Computed values

Formula; Symmetry; Case; experimental value; Method; Remark; ΔE_f [eV per atom]
Bi2S2Te; R3m, #160; two-dimensional structure, 1 monolayer; -; r2SCAN+D3(BJ); -; -0.3
La2Zn6SiGe; Amm2; -; -; r2SCAN+SOC; -; -0.5
Cs2CeI3Br3; P1, #1; -; -; HSE06; -; -1.8
Rb2LiHgF6; Fm-3m, #225; -; -; r2SCAN; -; -2.4
α-TeO2; -; -; formation enthalpy -323.6 kJ/mol, or -1.118 eV/atom (298 K); SevenNet-l3i5 (machine-learned potential); -; -1.0
SiAsS; P-1; -; -; LDA; doubtful: it includes the strain energy of another functional's geometry; -0.3
V2Sn2S3Se5; Cm; -; -; rVV10; -; -0.5
VH4O2Cl2; C2/m, #12; -; -; MS-B86bl; "not the ground state; doubtful: it relaxed to a cell whose proportions differ from the given one's by over 8%"; -1.0
HfNiSi2; P4/nmm, #129; -; -; PBEsol; -; -0.7
CuClI; C2/m, #12; -; -; LDA; doubtful: it includes the strain energy of another functional's geometry; -0.6
Ga2AsBi; I-42d, #122; -; -; PET-OMat-S (machine-learned potential); -; -0.1
hexagonal YInO3; P63cm, #185; -; -; LDA; doubtful: it includes the strain energy of another functional's geometry; -2.9